Crystal & Case & Functional & Remark & Principal ²⁹Si hyperfine value (smallest in size) [MHz] & Principal ²⁹Si hyperfine value (middle in size) [MHz] & Principal ²⁹Si hyperfine value (largest in size) [MHz] \\
\hline
Si (silicon) & interstitial zirconium atom, charge +1, spin 3/2, about Td symmetry, nucleus: Si with 4 Si at 2.35 to 2.36 Å, 6.1 Å from the atom with the most spin, mean of 24 alike & HSE06 & the isotropic part lacks core polarization & -2.17 & -2.32 & -3.06 \\